First-principles data

crystal & symmetry & theory & volume [Å3/atom] \\
\hline
LaO$_2$ScTe & I4mm & SCAN+rVV10 & 19.1 \\
Hf$_3$Te$_2$ & I4/mmm & vdW-DF-C09 & 23.9 \\